Computed values

1. (100) TaPt₄ surface (space group I4/m, No. 87), 12.5 Å film: PBEsol density of states within about 0.2 eV of the Fermi energy 0.728 states/eV per atom
2. Ti₃MoPt (space group Cmcm, No. 63): r2SCAN+rVV10+SOC density of states within about 0.2 eV of the Fermi energy 0.704 states/eV per atom
3. (0001) Mg₄NiCu₂ surface (space group R3̄m, No. 166), 21.0 Å film: LDA density of states within about 0.2 eV of the Fermi energy 0.435 states/eV per atom
4. SrRh2As2 (space group P21/c), (001) surface, 16.7 Å film: HSE12s density of states within about 0.2 eV of the Fermi energy 0.281 states/eV per atom